Task: estimate the rev-vdW-DF2 result for MoO2I adsorbed on the Mo(110) surface precovered with 10.7 × 10^14 O atoms/cm² (slab cell with a surface area of 1.12 nm²) (remark: the layer rearranges into a higher form than its reference, and a lower one may exist; the layer has a lower arrangement that the search missed).
Answer: shortest Mo_ads–Mo_surf distance 2.55 Å, minimum adsorbate–surface I–Mo distance 2.97 Å, minimum adsorbate–surface O–Mo distance 2.08 Å, intra-adsorbate Mo–I bond length 2.67 Å and maximum Mo-O bond length within the adsorbate 2.07 Å

Task: estimate the rev-vdW-DF2 result for MoNCl4 adsorbed on the Mo/N-terminated (001) surface of β-Mo2N (remark: some starts fell apart, so it may be short-lived).
Answer: shortest Mo_ads–Mo_surf distance 3.09 Å, minimum adsorbate–surface Cl–Mo distance 2.42 Å, minimum adsorbate–surface N–Mo distance 2.00 Å, maximum Mo-Cl bond length within the adsorbate 2.76 Å and intra-adsorbate Mo–N bond length 1.72 Å